hexagonal PbCuSm (#194) by r²SCAN → Cu-site Vzz 3.86 ×10²¹ V/m², Cu quadrupolar asymmetry parameter ηQ 0.00, size of the Cu NMR quadrupolar coupling CQ 20.5 MHz, Cu NQR frequency ν_NQR (highest line) 10.3 MHz, Pb-site Vzz 3.49 ×10²¹ V/m², Pb quadrupolar asymmetry parameter ηQ 0.00
rhombohedral Pt₆Ca₂SiB (#166) by r²SCAN → Ca-site Vzz 0.94 ×10²¹ V/m², Ca quadrupolar asymmetry parameter ηQ 0.00, size of the Ca NMR quadrupolar coupling CQ 0.927 MHz, Ca NQR frequency ν_NQR (highest line) 0.199 MHz, Si-site Vzz -5.39 ×10²¹ V/m², Si quadrupolar asymmetry parameter ηQ 0.00